Calculations on C₃H₆N₈Na₂O₄ (space group P1̄, triclinic) with r²SCAN+rVV10 yield a ⟨q_Bader⟩(Na) of 0.89 e, a ⟨q_Bader⟩(C) of 1.01 e, a ⟨q_Bader⟩(O) of -1.26 e, a ⟨q_Bader⟩(N) of -0.44 e and a ⟨q_Bader⟩(H) of 0.62 e.